ScZrY<sub>2</sub>P<sub>2</sub> in Immm, orthorhombic ((001) biaxial strain, ε = -1.6%) was studied in DFT-PBEsol, where its atomic volume equals 20 Å^3/atom.

Within DFT-PBEsol, CsNa2CuO2 in I4/mmm is found to have an atomic volume of 17 Å^3/atom.

Cu<sub>2</sub>SrO<sub>2</sub> in I4<sub>1</sub>/amd, tetragonal (-1% uniaxial strain parallel to [001]) was studied in rigid-ion Morse (force field) (remark: doubtful: it relaxed to a cell whose proportions differ from the given one's by over 8%), where its atomic volume equals 14 Å^3/atom.

Within HISS, Al<sub>5</sub>W in R32, rhombohedral (+2.4% uniaxial strain parallel to [1-100]) is found to have an atomic volume of 15 Å^3/atom.